Formula & Symmetry & Case & Method & Result \\
\hline
A15 GaNb3 & - & point defect Cd_Ga, 25% Cd & DFT-PBEsol & cell length a 5.149 Å; average bond length at the dopant site (12 nearest neighbors) 2.947 Å; ΔV/V (per-atom volumes) 1.867 % \\
AuCu3-type Pd3Lu & - & point defect Pd_Lu⁰, 32-atom cell & DFT-r2SCAN & mean radial shift ⟨Δr⟩ of the defect's first neighbours (negative if inward) -0.049 Å; largest host-atom relaxation distance 0.049 Å \\
perovskite potassium tantalate & - & point defect N_O, 8.33% N & DFT-r2SCAN & cell spin magnetic moment 1 μB; largest local spin magnetic moment μ_spin 0.598 μB \\
lanthanum nickel germanide (LaNi2Ge2) & I4/mmm & (100) slab, 6.2 Å film & DFT-PBEsol & mean distance to the closest neighbouring atom 2.455 Å; distance between the top and bottom atomic planes of the slab 4.289 Å; minimum nearest-neighbour distance 2.255 Å \\